Simulation summary

With r2SCAN+rVV10, we obtain for Hf0.5Zr0.5O2:Ge (Pca2₁, Ge on 6.25% of cation sites) (Hf15Zr15Ge2O64 SQS supercell, one configuration, matched to the polar phase's (111) plane at -1% biaxial strain, own lowest-energy orientation) a mean Bader charge of Ge of 2.52 e, a mean Bader charge of Hf of 2.73 e, a mean Bader charge of Zr of 2.69 e and a mean Bader charge of O of -1.35 e.
With r2SCAN+rVV10, we obtain for monoclinic (P21/c) ZrO2 with Ge on 6.25% of the cation sites (clamped to the polar phase's (001) plane at -2% biaxial strain, in its own lowest orientation, one quasi-random Zr30Ge2O64 cell) a mean Bader charge of Ge of 2.53 e, a mean Bader charge of Zr of 2.68 e and a mean Bader charge of O of -1.33 e.